| Compound | Method | Remark | Segregation energy from the same defect in bulk RhAl (negative if bound) [eV] |
|---|---|---|---|
| diffusion of the Rh vacancy along the Σ5 (310)[001] symmetric tilt grain boundary in CsCl-type RhAl | PBEsol | not checked against measurements | -0.26 |